First-principles data

non-crystalline Si0.62N0.38 (2.821 g/cc); r²SCAN+rVV10 (remark: a learned potential made the glass; this method failed its lab check; its conductivities tend to be low); Allen-Feldman thermal conductivity (100 K): 0.453 W/(m K); Allen-Feldman thermal conductivity (150 K): 0.678 W/(m K); Allen-Feldman thermal conductivity (200 K): 0.830 W/(m K); Allen-Feldman thermal conductivity (250 K): 0.933 W/(m K); Allen-Feldman thermal conductivity (400 K): 1.09 W/(m K); Allen-Feldman thermal conductivity (500 K): 1.14 W/(m K)
non-crystalline Ge29Sb19Se29Te23; r²SCAN+rVV10 (remark: a learned potential made the glass; this method failed its lab check; its conductivities tend to be low); Allen-Feldman thermal conductivity (100 K): 0.146 W/(m K); Allen-Feldman thermal conductivity (150 K): 0.153 W/(m K); Allen-Feldman thermal conductivity (200 K): 0.156 W/(m K); Allen-Feldman thermal conductivity (250 K): 0.157 W/(m K); Allen-Feldman thermal conductivity (400 K): 0.159 W/(m K); Allen-Feldman thermal conductivity (500 K): 0.159 W/(m K)
non-crystalline SiO2-La2O3-Al2O3 (16.2 mol% La2O3 and 8.8 mol% Al2O3, balance SiO2); r²SCAN+rVV10 (remark: a learned potential made the glass; this method failed its lab check; its conductivities tend to be low); Allen-Feldman thermal conductivity (100 K): 0.374 W/(m K); Allen-Feldman thermal conductivity (150 K): 0.505 W/(m K); Allen-Feldman thermal conductivity (200 K): 0.597 W/(m K); Allen-Feldman thermal conductivity (250 K): 0.664 W/(m K); Allen-Feldman thermal conductivity (400 K): 0.783 W/(m K); Allen-Feldman thermal conductivity (500 K): 0.825 W/(m K)
non-crystalline H0.37B0.36Si0.27 (2.069 g/cc); r²SCAN+rVV10 (remark: a learned potential made the glass; this method failed its lab check; its conductivities tend to be low); Allen-Feldman thermal conductivity (100 K): 0.315 W/(m K); Allen-Feldman thermal conductivity (150 K): 0.405 W/(m K); Allen-Feldman thermal conductivity (200 K): 0.463 W/(m K); Allen-Feldman thermal conductivity (250 K): 0.505 W/(m K); Allen-Feldman thermal conductivity (400 K): 0.577 W/(m K); Allen-Feldman thermal conductivity (500 K): 0.602 W/(m K)
non-crystalline In2O3/Al2O3-doped SnO2 (15.8 mol% In2O3 and 5.5 mol% Al2O3); r²SCAN+rVV10 (remark: a learned potential made the glass; this method failed its lab check; its conductivities tend to be low); Allen-Feldman thermal conductivity (100 K): 0.416 W/(m K); Allen-Feldman thermal conductivity (150 K): 0.558 W/(m K); Allen-Feldman thermal conductivity (200 K): 0.660 W/(m K); Allen-Feldman thermal conductivity (250 K): 0.733 W/(m K); Allen-Feldman thermal conductivity (400 K): 0.848 W/(m K); Allen-Feldman thermal conductivity (500 K): 0.883 W/(m K)
amorphous Al58Si42 oxynitride with 18% N; r²SCAN+rVV10 (remark: a learned potential made the glass; this method failed its lab check; its conductivities tend to be low); Allen-Feldman thermal conductivity (100 K): 0.465 W/(m K); Allen-Feldman thermal conductivity (150 K): 0.716 W/(m K); Allen-Feldman thermal conductivity (200 K): 0.904 W/(m K); Allen-Feldman thermal conductivity (250 K): 1.04 W/(m K); Allen-Feldman thermal conductivity (400 K): 1.28 W/(m K); Allen-Feldman thermal conductivity (500 K): 1.36 W/(m K)
non-crystalline Si0.65La0.35OxNy (N/(N+O) = 0.55); r²SCAN+rVV10 (remark: a learned potential made the glass; this method failed its lab check; its conductivities tend to be low); Allen-Feldman thermal conductivity (600 K): 0.868 W/(m K)
non-crystalline Ti0.8Zr0.2O2; r²SCAN+rVV10 (remark: a learned potential made the glass; this method failed its lab check; its conductivities tend to be low); Allen-Feldman thermal conductivity (100 K): 0.511 W/(m K); Allen-Feldman thermal conductivity (150 K): 0.756 W/(m K); Allen-Feldman thermal conductivity (200 K): 0.938 W/(m K); Allen-Feldman thermal conductivity (250 K): 1.07 W/(m K); Allen-Feldman thermal conductivity (400 K): 1.28 W/(m K); Allen-Feldman thermal conductivity (500 K): 1.34 W/(m K)